DFT results

At the PBEsol level, cubic CeOSe (No. 216) shows a hole effective mass (harmonic mean over directions) of 1.193 m_e.

At the LDA level, trigonal GeSi5 (No. 156) (-2% [0001] uniaxial strain) shows a hole effective mass (harmonic mean over directions) of 0.211 m_e.